r²SCAN+rVV10//rev-vdW-DF2 predicts that the reaction Rh(cyclo[CH2CHCHCHCHCH])(MeCp)* → Rh(MeCp)* + cyclo[CH2CHCHCHCHCH]* on Rh(100) (remark: the same calculation in rev-vdW-DF2 missed its lab check; a bond is so stretched that an adsorbate may be little more than its pieces; the barrier may be too low, as DFT didn't follow the whole path) has an activation energy from the adsorbed reactant of 0.36 eV.